Computed values

(Ca, Zr) co-substituted perovskite BaTiO3 (4 Ca on Ba sites and 4 Zr on Ti sites per 8 formula units) (one SQS supercell, lattice and ions fully relaxed) was studied in LDA (remark: not checked against measurements; the perovskite cell's tilts and polarity may come from its cation order), where its ΔEf w.r.t. 0.5 BaTiO3 + 0.5 CaZrO3 (both perovskite) equals 203.1 meV per formula unit.